[r2SCAN on HSE06 geometries] beta-gallium oxide, Ca–Fe complex (CaGa–FeGa), q = +1, S = 3/2, 6-fold and 6-fold coordinated Ga sites with mean O–Ga distances of 2.00 and 2.00 Å, approximate C1 symmetry (remark: the ground state is unsure): total spin population on the Ca atoms = 0.00 electrons, total spin population on the Fe atoms = 2.45 electrons, total spin population on the Ga atoms = 0.02 electrons, total spin population on the O atoms = 0.52 electrons
[r2SCAN on HSE06 geometries] wurtzite gallium nitride in P6_3mc, No. 186, Ca–Li complex (CaGa–LiGa), spin-1/2 center with charge -2, near-Cs symmetry: total spin population on the Ca atoms = 0.04 electrons, total spin population on the Ga atoms = -0.01 electrons, total spin population on the Li atoms = 0.00 electrons, total spin population on the N atoms = 0.97 electrons
[PBEsol on HSE06 geometries] bixbyite yttrium oxide, Ca–Zr complex (CaY–ZrY), q = -1, S = 1/2, 6-fold and 6-fold coordinated Y sites with mean O–Y distances of 2.28 and 2.28 Å, approximate C1 symmetry: total spin population on the Ca atoms = 0.00 electrons, total spin population on the O atoms = 0.41 electrons, total spin population on the Y atoms = 0.38 electrons, total spin population on the Zr atoms = 0.20 electrons